CaZrV2O8 (calcium zirconium vanadium oxide) (I-4m2) was studied in r²SCAN, where its static εr equals 16.

HoCrTeO6 (P-31c) was studied in r²SCAN+U and HSE06, where its static εr equals 12.

Within r²SCAN and r²SCAN+rVV10, Zn(NO3)2·2H2O (P21/c) is found to have a static εr of 6.

Within r²SCAN and r²SCAN+rVV10, Ge3Sb2O9 (P63/m) is found to have a static εr of 8.

InGaWO6 (indium gallium tungsten oxide) (P-31c) was studied in r²SCAN, where its static εr equals 29.

Cu2AlCrO4 (copper aluminum chromium oxide) (P-3m1) was studied in r²SCAN+U and HSE06, where its static εr equals 8.

Within r²SCAN and r²SCAN+rVV10, WMoTe3Se (P-6m2) is found to have a static εr of 15.

K6CuSi2O8 (P-1) was studied in r²SCAN and HSE06, where its static εr equals 7.